Simulation summary

According to transition-state theory on r2SCAN+rVV10, the reaction Ge-O-H* + ZnEt2 → Ge-O-ZnEt* + C2H6 (next cycle's ligand exchange; following O-H* + GeCl4 → O-GeCl3* + HCl and then O-GeCl3* + H2O → O-GeCl2(OH)* + HCl and then O-GeCl2(OH)* + H2O → O-GeCl(OH)2* + HCl and then O-GeCl(OH)2* + H2O → O-Ge(OH)3* + HCl; the grafted Ge is bonded to one O of the surface) on α-cristobalite SiO2(101) with 4.9 single silanols per nm² (1.63 nm² cell) (remark: this method missed its lab check on barriers) has a log10 of the rate constant of crossing the barrier in s⁻¹ (from the adsorbed state, 300 °C) of 6.5 and a log10 of the rate constant of crossing the barrier in s⁻¹ (from the adsorbed state, 400 °C) of 7.4. According to LAK on r2SCAN geometries, an O atom (bonded to 2 Ga and 1 Zn at 1.83 to 1.94 Å) in non-crystalline Ga-Zn oxide of metal composition Ga:Zn = 1:1 (defect-free, melt-quenched sample 4) (remark: such values missed their lab check; a learned potential made the glass) has a quadrupole coupling C_Q of ¹⁷O of 4.51 MHz. At the r2SCAN+rVV10 level, the reaction GaCl(g) + H* → GaHCl* (insertion in a surface bond) at a surface N atom on H-passivated GaN(000-1) (H-covered to 0.75 monolayer, 1.05 nm² periodic surface cell) (remark: not checked against measurements) shows an adsorption energy before reaction (negative if bound) of -1.56 eV and a reaction energy (from the separated reactants to the product) of -1.04 eV. At the DFT-HSE06 level, the (Sr<sub>Hf</sub> + Y<sub>Hf</sub>) complex in o-hafnium oxide (Pca2<sub>1</sub>) (charge 0, spin 1/2, about C1 symmetry, nucleus: Y with 8 O at 2.10 to 2.53 Å, part of the defect, 4.34 Å from the atom with the most spin) (remark: a lower, rearranged state exists; the electron may be partly the host's own; the isotropic part lacks core polarization) shows an isotropic ⁸⁹Y hyperfine coupling a of -0.36 MHz and an axial ⁸⁹Y hyperfine coupling b (A∥ = a + 2b) of -0.31 MHz. At the rev-vdW-DF2 level, the band of the antisymmetric C-H stretch of CH3 bonded to N (2 modes per cell) at the reacting site before the step NMe2* → MeN=CH2* + H* (earlier: NMe2 is adsorbed alone) on bare Mo(110) (1.1 nm² cell) (remark: not checked against measurements) shows an infrared intensity (per cell, field normal to the surface) of 1.7 km/mol. According to r2SCAN on r2SCAN+rVV10 geometries, a Cl atom (bonded to Ge; 4.0 Å above the adsorbate-free surface's top heavy atom) of intact adsorbed GeCl4 on (111) surface of iridium with 25% of its fcc hollows occupied by oxygen in a 2×2 superstructure (coverage = 0.98/nm2) (remark: at best metastable, as a reacted form is lower) has a Bader charge of Cl (ground state) of -0.48 e, a Bader charge of Cl (with the core hole, counting its charge) of 0.06 e and an adsorbate's gain of Bader electrons with the core hole (which overstates the charge transfer) of 0.75. According to HSE06 on r2SCAN geometries, 4H-SiC (space group P6₃mc) with 1.56% of the Si atoms replaced by Mn (7.6×10²⁰ cm⁻³) (neutral dopant in a periodic supercell, quasi-cubic site with 4 C neighbors, undoped r2SCAN lattice parameters, 3m site symmetry, without SOC) (remark: not checked against measurements) has a theoretical band gap of the undoped host of 3.136 eV. At the HSE06 ΔSCF on r2SCAN+rVV10 geometries level, a surface Zn atom (bonded to 3 O, and to F of the adsorbate; 1.0 Å below the adsorbate-free surface's top heavy atom; Zn-O 1.86 to 1.96 Å, Zn-adsorbate F 2.01 Å; one of 3 alike) beside the adsorbed product of the step WF5* → WF4* + F* (earlier: WF6 dissociates at its bond to F) on clean (10-10) surface of wurtzite ZnO (coverage = 0.75/nm2) (remark: its lab check passed, but had no case like this; the product may have lower forms) shows a core-level Zn 2p3/2 binding-energy shift (relative to the substrate's own line) of 0.19 eV.